Simulation summary

Q: What does rev-vdW-DF2 give for the reaction Ru(cyclo[C(CH2CH2)CHCHCHCHCH])* → Ru* + cyclo[C(CH2CH2)CHCHCHCHCH]* on Ru(10-15) (remark: the barrier may be too low, as DFT didn't follow the whole path)?
A: The Ru-C distance in the transition state (breaking bond) is 3.15 Å, the magnitude of the transition state's imaginary frequency (rigid slab) is 39 cm-1, the net Bader charge on the adsorbate in the transition state is -0.64 e and the zero-point correction to the forward barrier is -0.06 eV.